Computed values

formula & case & method & remark & min(a_pc, b_pc, c_pc) [Å] & intermediate edge length of the pseudocubic cell [Å] & longest pseudocubic axis [Å] \\
\hline
polar orthorhombic (Pca21) ZrO2 with Sr on 3.12% of the cation sites and compensating vacancies on 1.56% of the O sites & clamped to the polar phase's (111) plane at -2% biaxial strain, in its own lowest orientation, one quasi-random Zr31SrO63 cell & LDA & not checked against measurements & 4.987 & 5.020 & 5.180 \\